Calculations on substitutional Te on the Pb site (TePb) in tetragonal TiPbO3 (1 of 8 replaced) with r²SCAN+rVV10 yield a net spin moment of the cell of 2 μB and a largest spin moment on one atom of 0.194 μB.